With r²SCAN+rVV10//rev-vdW-DF2, we obtain for CF$_{3}$C(O)$_{2}$CHC(O)CF(O)O(ads) → CF$_{3}$C(O)$_{2}$CHC(O)CFO(ads) + O(ads) on the Cu(111) surface (remark: the same calculation in rev-vdW-DF2 missed its lab check) an activation barrier from the adsorbed reactant of 0.24 eV.

Calculations on the reaction Mo(CH2CHCH2)Cp(CO)* → Mo(CH2CHCH2)(CO)* + (Cp)* on Mo(111) with r²SCAN+rVV10//rev-vdW-DF2 (remark: the same calculation in rev-vdW-DF2 missed its lab check; DFT didn't follow the whole path) yield an activation barrier from the adsorbed reactant of 0.51 eV.

Calculations on the reaction CH3CH* → CH3* + CH* on Al/Ir-terminated IrAl(110) with optB88-vdW//rev-vdW-DF2 (remark: the same calculation in rev-vdW-DF2 missed its lab check) yield an activation barrier from the adsorbed reactant of 1.26 eV.

Calculations on Pt(PF$_{3}$)$_{3}$ dissociation into Pt(PF$_{3}$)$_{2}$ and PF$_{3}$ on the Si-terminated (011) surface of PtSi (lattice axes b < a < c) with RPBE//rev-vdW-DF2 yield an activation barrier from the adsorbed reactant of 0.34 eV.

Calculations on CH$_{3}$CH$_{2}$I* → CH$_{2}$CH$_{2}$I* + H* on Ru(0001) precovered with 5.9 CH$_{3}$/nm² (surface cell area 1.02 nm²) with r²SCAN+rVV10//rev-vdW-DF2 (remark: the same calculation in rev-vdW-DF2 missed its lab check on clean surfaces' barriers; the saddle is mainly another motion than the bond's breaking; further bonds break past the saddle; the top lies below the separated reactants or products) yield an activation barrier from the adsorbed reactant of 0.04 eV.

Calculations on SiBrCl* → SiBr* + Cl* on the Si-terminated NbSi$_{2}$(10$\bar{1}$2) surface with RPBE//rev-vdW-DF2 yield an activation barrier from the adsorbed reactant of 0.30 eV.

Calculations on CHCCHCO(ads) → CHCCHC(ads) + O(ads) on the Rh(111) surface with RPBE//rev-vdW-DF2 yield an activation barrier from the adsorbed reactant of 1.76 eV and an energy of the transition state relative to the gas-phase reactant of -0.84 eV.

Calculations on scission of surface-bound CH$_{2}$CH into surface-bound CH$_{2}$ and CH on the Al/Sc termination of Al$_{3}$Sc(111) with optB88-vdW//rev-vdW-DF2 (remark: the same calculation in rev-vdW-DF2 missed its lab check) yield an activation barrier from the adsorbed reactant of 0.93 eV.

Calculations on CH$_{3}$I* → CH$_{3}$* + I* on the Si-terminated CoSi$_{2}$(111) surface with optB88-vdW//rev-vdW-DF2 (remark: the same calculation in rev-vdW-DF2 missed its lab check) yield an activation barrier from the adsorbed reactant of 0.70 eV and an energy of the transition state relative to the gas-phase reactant of 0.28 eV.

Calculations on the reaction Mo(N(CH3)2)3(NH3)* → Mo(N(CH3)2)2(NH3)* + N(CH3)2* on Mo/N-terminated β-Mo2N(001) with RPBE//rev-vdW-DF2 yield an activation barrier from the adsorbed reactant of 0.13 eV.

Calculations on the reaction CH3CH(O)CH2N(CH2)CH2* → CH3CH(O)CH2NCH2* + CH2* on Ni-terminated δ-Ni2Si(100) (axes b < a < c) with optB88-vdW//rev-vdW-DF2 (remark: the same calculation in rev-vdW-DF2 missed its lab check) yield an activation barrier from the adsorbed reactant of 1.34 eV.

With RPBE//rev-vdW-DF2, we obtain for AlHF$_{2}$(ads) → AlHF(ads) + F(ads) on the Ir(111) surface (remark: a bond is so stretched that an adsorbate may be little more than its pieces; the barrier may be too low, as DFT didn't follow the whole path; the barrier may be far too high, as the path may not begin at the reactant's lowest pose) an activation barrier from the adsorbed reactant of 2.64 eV.